DFT results

We ran PBE on Nb2Mn3Ga in P63/mmc and found that its formation enthalpy is -0.2 eV atom⁻¹. When Ba3Zr2Os2O12 in Pn-3m is calculated with r2SCAN, the formation enthalpy is -2.7 eV atom⁻¹. We ran r2SCAN on K2Al2Sb2O7 in P-3m1 and found that its formation enthalpy is -2.3 eV atom⁻¹. When NaLaW2O8 in I4/m is calculated with r2SCAN, the formation enthalpy is -2.7 eV atom⁻¹. When MnSc2O4 in Fd-3m is calculated with r2SCAN+U, the formation enthalpy is -3.4 eV atom⁻¹. When YCdSbTe in P3m1 is calculated with HSE06, the formation enthalpy is -0.9 eV atom⁻¹. We ran r2SCAN on ScMgNi in Cmcm and found that its formation enthalpy is -0.3 eV atom⁻¹. We ran r2SCAN on BaCu2S2 in Pnma and found that its formation enthalpy is -1.1 eV atom⁻¹.